Calculated properties

ZrCaO3 (#63) by r2SCAN shifted to the HSE06 gap => direct absorption edge (α = 1 μm⁻¹) 5.57 eV, calculated absorption edge offset above E_g 0.36 eV, direct absorption edge (α = 10 μm⁻¹) 5.94 eV, linear absorption coefficient (direct transitions, 589 nm) 0.00 per μm, photovoltaic efficiency limit of a 0.5 μm film from direct optical transitions 0.0 %
B3N3H6Cl6 (#62) by r2SCAN+rVV10 shifted to the HSE06 gap => direct absorption edge (α = 1 μm⁻¹) 7.65 eV, calculated absorption edge offset above E_g 0.26 eV, direct absorption edge (α = 10 μm⁻¹) 8.10 eV, linear absorption coefficient (direct transitions, 589 nm) 0.00 per μm, photovoltaic efficiency limit of a 0.5 μm film from direct optical transitions 0.0 %
C14H12S6 (#15) by r2SCAN+rVV10 shifted to the HSE06 gap => direct absorption edge (α = 1 μm⁻¹) 3.10 eV, calculated absorption edge offset above E_g 0.13 eV, direct absorption edge (α = 10 μm⁻¹) 3.46 eV, linear absorption coefficient (direct transitions, 589 nm) 0.00 per μm, photovoltaic efficiency limit of a 0.5 μm film from direct optical transitions 3.7 %
Nb2ThSrO8 (#82) by r2SCAN shifted to the HSE06 gap => direct absorption edge (α = 1 μm⁻¹) 5.74 eV, calculated absorption edge offset above E_g 0.13 eV, direct absorption edge (α = 10 μm⁻¹) 5.84 eV, linear absorption coefficient (direct transitions, 589 nm) 0.00 per μm, photovoltaic efficiency limit of a 0.5 μm film from direct optical transitions 0.0 %
InBa4SbO8 (#65) by r2SCAN shifted to the HSE06 gap => direct absorption edge (α = 1 μm⁻¹) 4.60 eV, calculated absorption edge offset above E_g 0.39 eV, direct absorption edge (α = 10 μm⁻¹) 5.21 eV, linear absorption coefficient (direct transitions, 589 nm) 0.00 per μm, photovoltaic efficiency limit of a 0.5 μm film from direct optical transitions 0.0 %
CrHoBr6 (#5) by r2SCAN+U+rVV10 shifted to the HSE06 gap (remark: 4f levels left out) => direct absorption edge (α = 1 μm⁻¹) 3.28 eV, calculated absorption edge offset above E_g 0.26 eV, direct absorption edge (α = 10 μm⁻¹) 3.41 eV, linear absorption coefficient (direct transitions, 589 nm) 0.00 per μm, photovoltaic efficiency limit of a 0.5 μm film from direct optical transitions 2.2 %
VKHSe2O7 (#11) by r2SCAN+U shifted to the HSE06 gap => direct absorption edge (α = 1 μm⁻¹) 5.09 eV, calculated absorption edge offset above E_g 1.39 eV, direct absorption edge (α = 10 μm⁻¹) 5.37 eV, linear absorption coefficient (direct transitions, 589 nm) 0.00 per μm, photovoltaic efficiency limit of a 0.5 μm film from direct optical transitions 0.0 %
C20H22O6 (#5) by r2SCAN+rVV10 shifted to the HSE06 gap => direct absorption edge (α = 1 μm⁻¹) 5.60 eV, calculated absorption edge offset above E_g 0.46 eV, direct absorption edge (α = 10 μm⁻¹) 5.67 eV, linear absorption coefficient (direct transitions, 589 nm) 0.00 per μm, photovoltaic efficiency limit of a 0.5 μm film from direct optical transitions 0.0 %